Calculated properties

crystal & symmetry & case & functional & remark & result \\
\hline
Cu2GeS3 & Fdd2 & (010) face, 5.6 Å thick & HSE12s & - & electron affinity χ 5.3 eV \\
Ti2Al3 & - & (100) slab, t_film ≈ 8 Å, surface ∥ parent {110}_cubic, outermost Al → Mg & HISS & - & work function Φ 3.4 eV \\
Zr2CoNiGe2 & P-4m2 & - & BLYP & - & net spin moment 0.1 μB per atom \\
SrPdAuSn2 & P4/nmm & (100) surface, 7.0 Å film & HSEsol & doubtful: it includes the strain energy of another functional's geometry & surface energy γ 0.9 J m⁻² \\